clean NiSi(010) (Pnma setting, b the shortest axis), surface Si atom (bonded to 4 Ni and Si, and to Cr of the adsorbate; 0.2 Å above the adsorbate-free surface's top heavy atom) beside reacted Cr(CO)6 (split into C5CrO5 (on Ni and Si) and CO (on Ni)), coverage 0.89 per nm²
functional: r2SCAN on r2SCAN+rVV10 geometries
remark: the thin slab distorts; the surface is metastable, as it has a lower form; other products may be lower
Q$_{Bader}$ of Si (ground state): 0.29 e
atoms-in-molecules (AIM) charge on Si with the core vacancy present and its charge counted: -0.46 e

β-Si$_{3}$N$_{4}$, (C$_\text{Si}$ + C$_\text{N}$) complex, charge +3, on the N site with 3 Si at 1.73 to 1.74 Å
functional: r2SCAN meta-GGA
Bader atomic charge at a single Si site (distance to defect centre: 3.1 Å): 3.07 e
⟨q$_{Bader}$⟩ over 2 Si atoms at 3.2 Å from the defect centre: 3.08 e
Bader atomic charge at a single Si site (distance to defect centre: 3.3 Å): 3.07 e
Bader atomic charge at a single Si site (distance to defect centre: 3.4 Å): 3.05 e
Bader atomic charge at a single Si site (distance to defect centre: 3.5 Å): 3.04 e
Bader atomic charge at a single Si site (distance to defect centre: 3.6 Å): 3.08 e

amorphous HfO$_{2}$ surface with OH at an areal density of 6.7 nm⁻², Si atom (bonded to 2 N and 2 C) of intact adsorbed SiMe2(NMe2)2, coverage 0.84 per nm²
functional: r2SCAN on r2SCAN+rVV10 geometries
remark: one small patch, and a learned potential made the glass
Q$_{Bader}$ of Si (ground state): 2.92 e
atoms-in-molecules (AIM) charge on Si with the core vacancy present and its charge counted: 2.35 e
adsorbate Bader electron gain in the core-hole state (overstates charge transfer): 0.10

α-cristobalite SiO$_{2}$(101) surface with 4.9 single silanol groups per nm², surface Si atom (bonded to 4 O; 1.8 Å below the surface's top heavy atom; one of 4 alike)
functional: r2SCAN on r2SCAN+rVV10 geometries
Q$_{Bader}$ of Si (ground state): 3.23 e
atoms-in-molecules (AIM) charge on Si with the core vacancy present and its charge counted: 3.50 e

4H-SiC, (B$_\text{C}$ + As$_\text{Si}$) complex, 4H polytype, charge 0, on the C site with 4 Si at 1.89 Å and the Si site with 4 C at 1.89 to 1.90 Å
functional: r2SCAN meta-GGA
⟨q$_{Bader}$⟩ over 3 Si atoms at 2.4 Å from the defect centre: 2.58 e
⟨q$_{Bader}$⟩ over 2 C atoms at 2.4 Å from the defect centre: -2.28 e
Bader atomic charge at a single C site (distance to defect centre: 2.5 Å): -2.28 e
Bader atomic charge at a single Si site (distance to defect centre: 3.0 Å): 2.73 e
⟨q$_{Bader}$⟩ over 3 Si atoms at 3.2 Å from the defect centre: 2.73 e
⟨q$_{Bader}$⟩ over 3 C atoms at 3.9 Å from the defect centre: -2.73 e

bare Si(100), with buckled dimers (p(2×2)), surface Si atom (bonded to 3 Si, and to N of the adsorbate; 0.2 Å below the adsorbate-free surface's top heavy atom) beside the adsorbed product of the step Hf(NEtMe)4 → Hf(NEtMe)3* + NEtMe*, coverage 0.85 per nm²
functional: r2SCAN on r2SCAN+rVV10 geometries
remark: the product may have lower forms
Q$_{Bader}$ of Si (ground state): 0.87 e
atoms-in-molecules (AIM) charge on Si with the core vacancy present and its charge counted: -0.25 e

sinoite (Si$_{2}$N$_{2}$O), (v$_\text{Si}$ + F$_\text{O}$) complex, charge -3
functional: r2SCAN meta-GGA
⟨q$_{Bader}$⟩ over 2 Si atoms at 3.3 Å from the defect centre: 3.11 e
Bader atomic charge at a single N site (distance to defect centre: 3.3 Å): -2.31 e
Bader atomic charge at a single Si site (distance to defect centre: 3.4 Å): 3.11 e
Bader atomic charge at a single N site (distance to defect centre: 3.5 Å): -2.31 e
Bader atomic charge at a single Si site (distance to defect centre: 3.6 Å): 3.10 e
Bader atomic charge at a single Si site (distance to defect centre: 3.7 Å): 3.12 e

bare (0001)-oriented ruthenium surface, Si atom (bonded to 3 Ru of the surface) of intact adsorbed SiH3, coverage 0.99 per nm²
functional: r2SCAN on r2SCAN+rVV10 geometries
remark: at best metastable, as a reacted form is lower
Q$_{Bader}$ of Si (ground state): 1.25 e
atoms-in-molecules (AIM) charge on Si with the core vacancy present and its charge counted: 0.26 e
adsorbate Bader electron gain in the core-hole state (overstates charge transfer): 1.98

InP in F$\bar{4}$3m, substitutional Si solute on the P site at a coherent (111) twin boundary, a rotation twin, charge -1
functional: r2SCAN (VASP)
QTAIM charge of Si in the site adjacent to the fault plane: -0.4 e
d$_{min}$(Si–In) at the site closest to the fault plane: 2.547 angstrom
distance of the Si atom from its nominal position when occupying the site nearest the fault plane: 0.00 angstrom
Bader charge on Si in the bulk-like region far from the fault: -0.4 e
shortest Si–In bond length far from the fault: 2.547 angstrom
distance of the Si atom from its ideal site in the bulk-like region far from the fault: 0.00 angstrom

clean Si-Co-Si trilayer-terminated CoSi$_{2}$(111), surface Si atom (bonded to 3 Co and 2 Si, and to Cl and Ta of the adsorbate; level with the adsorbate-free surface's top heavy atom) beside reacted TaCl5 (split into Cl3Ta (on Co and Si), Cl (on Si) and Cl (on Co and Si)), coverage 0.91 per nm²
functional: r2SCAN on r2SCAN+rVV10 geometries
remark: other products may be lower
Q$_{Bader}$ of Si (ground state): 0.74 e
atoms-in-molecules (AIM) charge on Si with the core vacancy present and its charge counted: -0.15 e

bare Si0.5Ge0.5(100), with buckled dimers (p(2×2)), surface Si atom (bonded to 2 Si and Ge, and to O of the adsorbate; 0.7 Å below the adsorbate-free surface's top heavy atom) beside intact adsorbed acetic acid, coverage 0.82 per nm²
functional: r2SCAN on r2SCAN+rVV10 geometries
remark: one random arrangement of the alloy
Q$_{Bader}$ of Si (ground state): 0.35 e
atoms-in-molecules (AIM) charge on Si with the core vacancy present and its charge counted: -0.32 e

GaN in F$\bar{4}$3m, Si_Ga at the (111) intrinsic stacking fault, charge +1
functional: r2SCAN meta-GGA
QTAIM charge of Si in the site adjacent to the fault plane: 3.14 e
nearest-neighbor distance of Si on the site nearest the fault plane: 1.783 angstrom
Bader charge on Si in the bulk-like region far from the fault: 3.13 e
Si nearest-neighbour distance far from the fault plane: 1.782 angstrom

Ir(111)-(2×2) with 0.25 ML of O in fcc sites, Si atom (bonded to 3 C and Cl) of intact adsorbed SiMe3Cl, coverage 0.98 per nm²
functional: r2SCAN on r2SCAN+rVV10 geometries
remark: at best metastable, as a reacted form is lower
Q$_{Bader}$ of Si (ground state): 2.77 e
atoms-in-molecules (AIM) charge on Si with the core vacancy present and its charge counted: 1.80 e
adsorbate Bader electron gain in the core-hole state (overstates charge transfer): 0.44

hydroxylated α-Al2O3(1-102), with 4.1 terminal OH and 4.1 bridging OH per nm², Si atom (in C3H9Si; bonded to 3 C, and to O of the surface) of the adsorbed product of the step O-H* + SiMe3(NMe2) → O-SiMe3* + HNMe2, coverage 0.82 per nm²
functional: r2SCAN on r2SCAN+rVV10 geometries
remark: the product may have lower forms
Q$_{Bader}$ of Si (ground state): 2.91 e
atoms-in-molecules (AIM) charge on Si with the core vacancy present and its charge counted: 2.33 e
adsorbate Bader electron gain in the core-hole state (overstates charge transfer): 0.23

AlN in P6$_{3}$mc, Si_N at the PSF on the (11$\bar{2}$0) plane, with a shift of 1/2[1-101], charge -1
functional: r2SCAN meta-GGA
QTAIM charge of Si in the site adjacent to the fault plane: -2.82 e
nearest-neighbor distance of Si on the site nearest the fault plane: 2.206 angstrom
Bader charge on Si in the bulk-like region far from the fault: -2.84 e
Si nearest-neighbour distance far from the fault plane: 2.196 angstrom

bare (110)-oriented molybdenum surface, Si atom (bonded to N and 3 C; one of 2 alike) of intact adsorbed SiMe3(NHSiMe3), coverage 0.89 per nm²
functional: r2SCAN on r2SCAN+rVV10 geometries
Q$_{Bader}$ of Si (ground state): 2.85 e

ZrN in Fm$\bar{3}$m, point defect Si$_\text{N}$
functional: r2SCAN meta-GGA
Bader charge on Si: -1.73 e
magnetic moment on the Si atom: 0.0 μB
V$_{rel}$: 14.1 Å³
d$_{min}$(Si-Zr): 2.43 angstrom

clean TiN(100), Si atom (bonded to 2 N and 2 C) of intact adsorbed SiMe2(NMe2)2, coverage 0.86 per nm²
functional: r2SCAN on r2SCAN+rVV10 geometries
Q$_{Bader}$ of Si (ground state): 2.90 e

Nb in Im$\bar{3}$m, Si$_\text{i}$ migration
functional: r2SCAN meta-GGA
silicon Bader net charge in the minimum-energy state: -1.11 e
magnetic moment of Si in the lowest-energy state: 0.0 μB
defect-induced volume change upon relaxation, lowest-energy state: 21.0 Å³
minimum Si-Nb distance in the ground state: 2.32 angstrom

bare C54-phase TiSi$_{2}$(001), surface Si atom (bonded to 4 Ti, and to 2 C and W of the adsorbate; 0.2 Å above the adsorbate-free surface's top heavy atom) beside intact adsorbed W(CO)6, coverage 0.64 per nm²
functional: r2SCAN on r2SCAN+rVV10 geometries
remark: the thin slab distorts; the surface is metastable, as it has a lower form; at best metastable, as a reacted form is lower
Q$_{Bader}$ of Si (ground state): 0.76 e
atoms-in-molecules (AIM) charge on Si with the core vacancy present and its charge counted: -0.12 e

bare (111)-oriented copper surface, Si atom (bonded to 2 N and 2 C) of intact adsorbed SiMe2(NMe2)2, coverage 1.14 per nm²
functional: r2SCAN on r2SCAN+rVV10 geometries
remark: the hole is probably overscreened in this small cell
atoms-in-molecules (AIM) charge on Si with the core vacancy present and its charge counted: 2.35 e
adsorbate Bader electron gain in the core-hole state (overstates charge transfer): 0.43